RPBE on r2SCAN geometries gives Fe impurity in Os (space group P6$_{3}$/mmc) (remark: the same calculation in r2SCAN missed its lab check on differences between solutes) an activation energy for vacancy-mediated diffusion at equilibrium, referenced to the most stable site of 5.72 eV.
optB86b-vdW on r2SCAN geometries predicts that Si impurity in Au (space group Fm$\bar{3}$m) (remark: the same calculation in r2SCAN missed its lab check on differences between solutes; this route is in doubt) has an activation energy for vacancy-mediated diffusion at equilibrium, referenced to the most stable site of 0.56 eV.
RPBE on r2SCAN geometries gives Mn impurity in W (space group Pm$\bar{3}$n) (remark: the same calculation in r2SCAN missed its lab check on differences between solutes) an activation energy for vacancy-mediated diffusion at equilibrium, referenced to the most stable site of 6.18 eV.
RPBE on r2SCAN geometries predicts that Ag impurity in Al (space group Fm$\bar{3}$m) (remark: the same calculation in r2SCAN missed its lab check on differences between solutes) has an activation energy for vacancy-mediated diffusion at equilibrium, referenced to the most stable site of 1.10 eV.
optB86b-vdW on r2SCAN geometries predicts that Sn impurity in Hf (space group P6$_{3}$/mmc) (remark: the same calculation in r2SCAN missed its lab check on differences between solutes) has an activation energy for vacancy-mediated diffusion at equilibrium, referenced to the most stable site of 3.13 eV.
PBEsol on r2SCAN geometries predicts that Au impurity in Re (space group P6$_{3}$/mmc) (remark: the same calculation in r2SCAN missed its lab check on differences between solutes) has an activation energy for vacancy-mediated diffusion at equilibrium, referenced to the most stable site of 5.15 eV.
RPBE on r2SCAN geometries gives Sc impurity in Nb (space group Im$\bar{3}$m) (remark: the same calculation in r2SCAN missed its lab check on differences between solutes) an activation energy for vacancy-mediated diffusion at equilibrium, referenced to the most stable site of 2.77 eV.